r²SCAN+rVV10 run on bare amorphous HfO2 substrate, reaction [C6H5N]H* + Hf(NMe2)4 → [C6H5N]Hf(NMe2)3* + HNMe2 (Hf(NMe2)4 = tetrakis(dimethylamido)hafnium) at a full inhibitor layer of aniline (bound by aniline → C6H6N* + H*; 1.7 per nm²), 1.19 nm² surface unit cell (remark: one patch of a glass that a learned potential made) finished: Bader charge of the reacting H atom at the transition state = 0.46 e, Bader charge of the reacting Hf atom at the transition state = 2.46 e
r²SCAN+rVV10 run on clean ruthenium (0001) surface, reaction C2F3O2* + H2O → CF3COOH + OH* at a full inhibitor layer of CF3COOH (bound by CF3COOH → C2O2F3* + ½ H2; 6.3 per nm²), 1.57 nm² surface unit cell finished: Bader charge of the reacting H atom at the transition state = 0.68 e
r²SCAN+rVV10 run on a-Al2O3 slab with 7.2 surface OH per nm², reaction O-H* + MoO2(acac)2 → O-MoO2(acac)* + Hacac (MoO2(acac)2 = bis(acetylacetonato)dioxomolybdenum) at a full inhibitor layer of acetylacetone (enol) (bound by Hacac + OH* → C5H7O2* + H2O; 3.6 per nm²), less one molecule per cell,, 1.11 nm² surface unit cell (remark: one patch of a glass that a learned potential made; the inhibitors move aside, over an unknown barrier; the slab has a lower form) finished: Bader charge of the reacting H atom at the transition state = 0.66 e, Bader charge of the reacting Mo atom at the transition state = 2.77 e
r²SCAN+rVV10 run on native oxide of Co metal (wurtzite CoO(0001) model, 5.7 bridging OH groups per nm²), reaction C3H9OSi* + H* → C3H10OSi at a full inhibitor layer of (dimethylamino)trimethylsilane (bound by SiMe3(NMe2) + H* → SiC3H9* + C2H7N; 2.8 per nm²), 1.40 nm² surface unit cell (remark: the saddle may be that of another motion) finished: Bader charge of the reacting H atom at the transition state = 0.59 e